Simulation summary

With PBEsol on HSE06 geometries, we obtain for a C dangling bond (backed by three Si) (charge -1; 0.9 Å into the 4H-SiC from the interface at the C face (000-1) of 4H-SiC; nearest its centre are C at 0.0 Å, Si at 1.8 Å and Si at 1.8 Å) in a stack of nitrided SiO2 on the polar faces of 4H-SiC (remark: atoms' shifts narrowly missed their lab check; one small model of the interface) a C 1s ΔBE due to the defect (initial state, single atom, r = 0.0 Å from the defect centre) of -1.67 eV, a defect-induced Si 2p BE shift without final-state effects (mean of 2 atoms 1.8 Å from the defect center, lower signed value of the 2 site types there) of -0.83 eV, a change in Si 2p binding energy on introducing the defect (initial-state model, single atom, higher in value of 2 kinds of site 1.8 Å from the defect centre) of -0.76 eV, an O 1s ΔBE due to the defect (initial state, single atom, r = 3.0 Å from the defect centre) of -0.72 eV, a defect-induced C 1s BE shift without final-state effects (mean of 2 atoms 3.0 Å from the defect center, lower signed value of the 2 site types there) of -0.56 eV and a change in C 1s binding energy on introducing the defect (initial-state model, single atom, higher in value of 2 kinds of site 3.0 Å from the defect centre) of -0.52 eV.